DFT-HSE06 predicts that MgSO4 in Cmcm (under an applied pressure of 7.5 GPa) has a theoretical smallest direct gap of 8.486 eV.
PBEsol+SOC predicts that fluorite-type In2Au (uniaxially strained by -1.6% along [111]) has a density of states within about 0.2 eV of the Fermi level of 0.341 states/eV per atom, a mean Fermi velocity of 10.93 10⁵ m/s, an energy relative to the unstrained cell of 1.060 meV/atom and a uniaxial stress, positive in tension of -1.114 GPa.
optB86b-vdW gives the barium strontium zirconium oxide BaSrZr2O6 in P-6m2 (remark: doubtful: it includes the strain energy of another functional's geometry) a formation energy of -3.48 eV/atom.
AM05 gives TaNaKRbSe4 in I-4 a volume of 34.6 Å³/atom.